Computed values

Ag$_3$Cu (space group P6$_3$/mmc) / PET-MAD-S 1.6 (machine-learned potential) / energy of formation: 0.09 eV/atom
IrNiCu (space group P3m1) / hybrid DFT (HSE06) / energy of formation: -0.02 eV/atom
MgHg2Cl6 (space group C2/m) / rVV10 / energy of formation: -1.17 eV/atom
CsRb2Bi3Te2SSe3 (space group Cm) / PET-OMat-S (machine-learned potential) / energy of formation: -0.70 eV/atom
Ti$_2$Al (space group I4/mcm) / hybrid DFT (HSE06) / energy of formation: -0.18 eV/atom
Cu$_2$AsTe (space group P$\bar{6}$m2) / AM05 / energy of formation: 0.06 eV/atom
HgZn$_4$S$_3$Se$_2$ (space group R3m) / DFT (r2SCAN) / energy of formation: -0.76 eV/atom
Ba2TaNbO7 (space group Cm) / DFT-PBEsol / energy of formation: -2.93 eV/atom
Zr5Al (space group Cmmm) / DFT (r2SCAN) / energy of formation: -0.18 eV/atom
Cu$_2$HfP$_2$ (space group P$\bar{3}$m1) / PET-MAD-S 1.6 (machine-learned potential) / energy of formation: -0.71 eV/atom
MgY$_4$Se$_7$ (space group Cm) / AM05 (remark: doubtful: it includes the strain energy of another functional's geometry) / energy of formation: -1.83 eV/atom
MgTi (space group P$\bar{6}$m2) / DFT (r2SCAN) / energy of formation: 0.06 eV/atom
LiMgH$_3$ (space group R3c) / hybrid DFT (HSE06) / energy of formation: -0.30 eV/atom
CaMg$_2$S$_3$ (space group Immm) / hybrid DFT (HSE06) / energy of formation: -1.77 eV/atom
LiAgTeBr$_6$ (space group R3) / DFT (LDA) / energy of formation: -1.10 eV/atom
ScInAlN$_3$ (space group P3m1) / PET-OMAD-S (machine-learned potential) / energy of formation: -1.01 eV/atom
BiMoN$_3$ (space group Pmc2$_1$) / DFT-PBEsol (remark: doubtful: two programs disagree under PBEsol) / energy of formation: 0.11 eV/atom
MgTlO$_6$Br (space group P312) / WC (remark: doubtful: it includes the strain energy of another functional's geometry) / energy of formation: -0.52 eV/atom
BaCO$_3$ (space group Imm2) / vdW-DF-C09 / energy of formation: -2.49 eV/atom; vs measured: BaCO3 (witherite, Pnma): formation enthalpy -1216.3 kJ/mol, or -2.5212 eV/atom (298 K)
BiSeCl (space group P3m1) / r2SCAN+D3(BJ) / energy of formation: -0.79 eV/atom
In4Ga3AlSb8 (space group P-4m2) / DFT (LDA) (remark: doubtful: it includes the strain energy of another functional's geometry) / energy of formation: -0.09 eV/atom
K$_2$NaGaI$_4$ (space group P2/m) / vdW-DF3-opt1 / energy of formation: -1.43 eV/atom
La$_2$ZnHg$_5$Si$_2$ (space group Amm2) / SevenNet-0 (machine-learned potential) / energy of formation: -0.26 eV/atom
Sr$_4$BiAs (space group Cmcm) / r2SCAN+SOC / energy of formation: -0.96 eV/atom
Sn$_3$SeS (space group Cmcm) / DFT (r2SCAN) / energy of formation: -0.13 eV/atom
Ge$_3$S$_2$Te (space group P$\bar{3}$m1) / TM (remark: doubtful: it includes the strain energy of another functional's geometry) / energy of formation: -0.15 eV/atom
In2Ge2O7 (space group Fd-3m) / DFT-PBEsol / energy of formation: -1.71 eV/atom
SnPb$_4$S$_2$Se$_3$ (space group Imm2) / DFT-PBEsol / energy of formation: -0.52 eV/atom
ScCuOS (space group P4/nmm) / LAK (remark: doubtful: it includes the strain energy of another functional's geometry) / energy of formation: -2.10 eV/atom
Sc$_4$AuIn$_3$ (space group P4/mmm) / BEEF-vdW (remark: doubtful: it includes the strain energy of another functional's geometry) / energy of formation: -0.45 eV/atom
LaZrAg$_2$Sb$_2$ (space group P$\bar{3}$m1) / DFT-PBEsol / energy of formation: -0.51 eV/atom
TaIr$_2$B$_4$ (space group Immm) / hybrid DFT (HSE06) / energy of formation: -0.48 eV/atom